First-principles data

Task: estimate the r2SCAN result for Ba2Bi2O2Se3 [C2/m].
Answer: magnetic moment 0.0 Bohr magnetons per atom

Task: estimate the r2SCAN result for CaRhSb [Pnma].
Answer: magnetic moment 0.0 Bohr magnetons per atom

Q: What does r2SCAN+rVV10 give for orthorhombic NaLiTe [Pnma, #62]?
A: The magnetic moment is 0.0 Bohr magnetons per atom.

Task: estimate the r2SCAN result for hexagonal titanium dihydride [P63mc, #186].
Answer: magnetic moment 0.0 Bohr magnetons per atom

Task: estimate the r2SCAN+D4 result for trigonal BiCdAsBr2 [P3m1, #156].
Answer: magnetic moment 0.0 Bohr magnetons per atom

Q: What does r2SCAN give for orthorhombic cesium tin fluoride [Pnma, #62]?
A: The magnetic moment is 0.0 Bohr magnetons per atom.

Q: What does r2SCAN give for Mg3In3N2 [P-3m1]?
A: The magnetic moment is 0.0 Bohr magnetons per atom.

Q: What does r2SCAN+rVV10 give for tetragonal Pt3Be4 [I4/mmm, #139]?
A: The magnetic moment is 0.0 Bohr magnetons per atom.

Q: What does r2SCAN+rVV10 give for triclinic Na2SbAsSe4 [P1, #1]?
A: The magnetic moment is 0.0 Bohr magnetons per atom.

Task: estimate the r2SCAN result for tetragonal Sm2WSiO8 [I-4, #82] (remark: 4f moments left out).
Answer: magnetic moment 0.0 Bohr magnetons per atom

Task: estimate the r2SCAN result for trigonal Ba3Ga3Si2AsO14 [P321, #150].
Answer: magnetic moment 0.0 Bohr magnetons per atom

Task: estimate the r2SCAN result for rhombohedral RbK3Nb3SbO12 [R3m, #160].
Answer: magnetic moment 0.0 Bohr magnetons per atom